VWSn2 in C2/m, monoclinic by r²SCAN → magnetization M 0.00 μB per atom
TiO(NO3)2 in Cmc21, orthorhombic by r2SCAN+rVV10 → magnetization M 0.00 μB per atom
Rb3AgO(NO3)F in P-6, hexagonal by r²SCAN → magnetization M 0.00 μB per atom
K2Co(SeO4)2·2H2O in P-1, triclinic by r2SCAN+U → magnetization M 0.00 μB per atom
K21Sm5Th3Sb16 in R3, rhombohedral by r2SCAN+rVV10 (remark: 4f moments left out) → magnetization M 0.00 μB per atom
In2TaO5 in P1, triclinic by r²SCAN → magnetization M 0.00 μB per atom
orthorhombic CoTe2 in Pnnm, orthorhombic by r²SCAN → magnetization M 0.33 μB per atom
CoPd3Ge4 in Pm, monoclinic by r²SCAN → magnetization M 0.00 μB per atom